## La4SbP2Te in P2/m
MS0 results
volume per atom: 31 Å3/atom

## RbLi2BrCl2 in Immm
r²SCAN results
CBM effective mass: 0.41 m₀

## Ti2Ag3 in Cmcm, no. 63
EAM (force field) results
remark: without LO-TO splitting
top zone-centre optical mode: 242 cm^-1

## Tl2Al3P3S3 in Pmm2, no. 25
PET-OMat-S (machine-learned potential) results
arithmetic mean of the Voigt and Reuss shear moduli: 19.58 GPa
VRH Young's modulus: 50.40 GPa
Hill-averaged Poisson ratio: 0.287
longitudinal sound speed in the polycrystalline material: 3.964 km/s
speed of sound (shear waves, polycrystal): 2.167 km/s
elastic Debye temperature θ_D: 247.4 K

## ErZr2Ga4 in I4/mmm
MACE-MPA-0 (machine-learned potential) results
wavenumber of the lowest-lying optical phonon at the Brillouin zone centre (negative if imaginary): -44.56 cm^-1

## Mo3Pt2Cu3 in R32
MACE-MPA-0 (machine-learned potential) results
volume per atom: 15 Å3/atom

## BaFeSeO6 in P312, no. 149, lattice fixed to that of BaFeTeO6
PET-OMat-S+D3(BJ) (machine-learned potential) results
bulk modulus K: 68 GPa

## Hf3V3GeSi2 in P-62m
PBEsol results
theoretical energy gap: 0.0 eV

## IrGe4 in P3121, -1.5% biaxial strain in the (0001) plane
r²SCAN results
(0001) out-of-plane strain: 0.939 %

## AlGa3Sb2As2 in R3m, no. 160
r²SCAN results
volume per atom: 26 Å3/atom

## CoRh3P4S4 in R3, no. 146
HSE06 results
ρ_calc: 5.956 g/cm3
mean nearest-neighbour distance: 2.192 Å
a-axis lattice constant: 7.878 Å
unit-cell parameter c: 9.645 Å
P-site bond length averaged over the 4 nearest neighbours: 2.271 Å

## YbAu3B2 in P6/mmm, no. 191
MACE-MPA-0 (machine-learned potential) results
remark: doubtful: it relaxed to a cell whose proportions differ from the given one's by over 8%
arithmetic mean of the Voigt and Reuss shear moduli: 24.24 GPa
VRH Young's modulus: 68.04 GPa
stiffness matrix element C11: 122.7 GPa
stiffness matrix element C12: 99.02 GPa
stiffness matrix element C13: 115.5 GPa
stiffness matrix element C33: 210.1 GPa

## ZnHg3STe3 in Pmm2, no. 25
r²SCAN results
ΔH_f: -0.3 eV atom⁻¹

## RbVS2 in R-3m, no. 166
PBEsol results
longitudinal sound speed in the polycrystalline material: 4.630 km/s
speed of sound (shear waves, polycrystal): 2.197 km/s
elastic Debye temperature θ_D: 267.2 K

## Co4PtFe in Pmm2, no. 25
MACE-MPA-0 (machine-learned potential) results
ΔH_f: 0.0 eV atom⁻¹

## Mg2HfGeO6 in R3, no. 146, R3 chemical order, 23% hetero-pairs
HSE06 results
theoretical energy gap: 5.5 eV